[r2SCAN meta-GGA] hexagonal ScMoCN (space group P6_3mc): ρ_calc = 6.51 g cm⁻³, cohesive energy (E_coh) = 6.56 eV per atom, electronic density of states at the Fermi level N(E_F) = 0.005 per eV per atom
[r2SCAN meta-GGA] orthorhombic CaCu2 (space group Imma): volume = 18.2 Å³/atom
[a calculation of effective masses (r2SCAN on HSE06's structure, without spin-orbit coupling)] orthorhombic Sr2ZnAs2 (space group Pmmn): avg. m_h* = 0.29 m₀, DOS effective mass of electrons m_de = 0.39 m₀, lightest principal electron mass = 0.11 m₀, heaviest principal electron mass = 1.01 m₀, vertical energy gap from the conduction band edge to the next band up = 0.55 eV, m*_DOS,h = 0.49 m₀
[HSE06 hybrid DFT] rhombohedral LiZnF3 (space group R3c): calculated minimum direct band gap = 7.03 eV
[r2SCAN+rVV10] hexagonal Ra2SrCl6 (space group P-62m): enthalpy of formation = -2.96 eV per atom
[r2SCAN meta-GGA] orthorhombic K2SrMgI6 (space group Cmc2_1): enthalpy of formation = -1.63 eV per atom
[Boltzmann equation in r2SCAN] SmOF (space group R-3m), temperature: 300: Tr(κ_L)/3 at 300 K from DFT (r2SCAN) and the Boltzmann transport equation = 7.59 W/m-K, κ_lat along the lowest-conductivity axis (T = 300 K, r²SCAN) = 5.58 W/m-K, κ_L,max/κ_L,min (r2SCAN, 300 K) = 1.5, mean relative phonon linewidth at 300 K (r2SCAN) = 2.3 %, proportion of κ_L due to wave-like phonon tunnelling at 300 K (Boltzmann equation, r2SCAN) = 3 %
[r2SCAN+rVV10, from the optical spectrum] half-Heusler ZrRuSb: ω_p,intra = 4.09 eV